Calculated properties

DD-r²SCANH predicts that CaSO4 [P6422] has a calculated largest energy gap near the Fermi level of 10.38 eV and a calculated occupied-unoccupied gap of 10.38 eV.

SevenNet-0 (machine-learned potential) gives Al2In2SeS3 [#8] a mean atomic volume of 29 A^3/atom.

GGA-PBEsol predicts that the point defect Fe_Ir in Ir3Ru [#221] (1 in 24) has a DOS near EF (about ±0.4 eV) of 0.900 states/eV per atom, a spin polarization near EF of 0.06 % and a largest local spin magnetic moment μ_spin of 2.084 μB.

GGA-PBEsol gives the point defect V_Ni^0 (next to 4 Mn, 2 Ni and 6 Pd) in Ni3Pd2CoMn2 [#25] (32-atom cell, from the pure elements) a formation energy of 1.7 eV.